Calculated properties

- ordered Sr0.5Ca0.5Ag2S2 (space group C2/m): SCAN direction-averaged hole mass m_h (harmonic mean) 0.477 m₀
- AsO4P (space group Cmcm): OFR2 direction-averaged hole mass m_h (harmonic mean) 0.723 m₀